Simulation summary

cubic ordered Mg₀.₁₂₅Zn₀.₈₇₅Se (No. 216), Na interstitial defect (Naᵢ), an ordered alloy, in the growth that favours it most, with chemical potentials relative to the elements of -1.14 eV for Na by r²SCAN with HSE06 band edges + a hydrogenic model with r²SCAN's band mass (remark: a lower state may be missing; not checked against measurements) => defect formation energy ΔHD,q (q = 0, EF = EV) 2.00 eV